Computed values

- trigonal CaZn₅Te₆ in P3̄1m, No. 162: HSE06 hybrid DFT (remark: doubtful: the cell and its end members may not have kept one structure) mixing energy relative to CaTe and ZnTe in the P63/mmc structure 39.82 meV/atom
- hexagonal Ca₂ZnTe₃ in P6₃22, No. 182: HSE06 hybrid DFT (remark: doubtful: the cell and its end members may not have kept one structure) mixing energy relative to CaTe and ZnTe in the P63/mmc structure 77.82 meV/atom